Simulation summary

* monoclinic hafnium dioxide, Y-on-Hf substitution neighboring H in an interstitial position: PBE0 binding energy (Y_{Hf}⁰ + H_{i}⁺ → (Y_{Hf}–H_{i})⁺, isolated defects minus complex) 0.21 eV, binding energy (Y_{Hf}⁻ + H_{i}⁺ → (Y_{Hf}–H_{i})⁰, isolated defects minus complex) 0.40 eV, binding energy (Y_{Hf}⁻ + H_{i}⁻ → (Y_{Hf}–H_{i})²⁻, isolated defects minus complex) -0.08 eV